r2SCAN gives MgPtO$_{3}$ (R3c, No. 161) a cohesive energy with SOC of 4.66 eV per atom.

r2SCAN gives CaMg$_{4}$Ga$_{2}$ (P4$_{2}$/mnm, No. 136) an unscreened free-electron (Drude) plasma energy of 3.51 eV, a minimum unscreened plasma energy over polarizations of 3.29 eV, a lowest-energy plasmon of 11.85 eV, a Q$_{LSP}$ (−ε′/ε″) at 633 nm of 0.48, an α$_{s}$ (opaque sample) of 31 % and a daylight transmittance of a 10 nm film of 18 %.